Calculated properties

Task: estimate the GGA-PBEsol result for Cs2PdCl6 in #225.
Answer: highest phonon frequency at q = 0 for the cell used in the calculation 338.0 cm^-1

Task: estimate the PBE+D3(BJ) result for a sheet of WSSe in Cm (1 layer).
Answer: energy of cleavage 0.60 J/m^2

Task: estimate the PET-OMat-S (machine-learned potential) result for In5PAs4 in R3m.
Answer: modulus of rigidity (Hill average) 26.83 GPa, Hill Young's modulus EH 68.24 GPa, elastic stiffness c11 90.78 GPa, elastic stiffness c12 31.46 GPa, elastic stiffness c13 26.26 GPa and elastic stiffness c33 98.55 GPa

Q: What does r2SCAN meta-GGA give for a neutral Se vacancy (site 2 of 3) in Nb2SSe3 in P-6m2 (36-atom cell) (remark: doubtful)?
A: The D(E) averaged from about 0.4 eV below to about 0.4 eV above EF is 0.659 states/eV per atom.